Calculated properties

At the HSE06 ΔSCF on r2SCAN+rVV10 geometries level, a surface Zn atom (bonded to 3 O, and to F of the adsorbate; 1.5 Å below the adsorbate-free surface's top heavy atom) beside reacted HF (split into F (on In and Zn) and H (on O)) on clean amorphous InGaZnO4 (at a coverage of 0.86/nm²) (remark: its lab check passed, but had no case like this; one small patch, and a learned potential made the glass; other products may be lower) shows a Zn 2p3/2 binding energy shift relative to the substrate peak of 0.81 eV.